Calculated properties

Formula, Case, Functional, Remark, Result
Mg adatom defect in free-standing monolayer h-BN, -, HSE, "lacks dispersion, which matters here; such sites, shapes and spins missed their lab check", "distance from the Mg atom to its nearest neighbour, B (charge 0) 4.18 Å; Bader charge of the Mg atom (charge 0) 0.04 e"
c-BP, interstitial Mg atom (Mg_{i}), HSE, this charge state isn't settled, "distance from the Mg atom to its nearest neighbour, B (charge +1) 2.08 Å; distance from the Mg atom to its nearest neighbour, B (charge 0) 2.07 Å"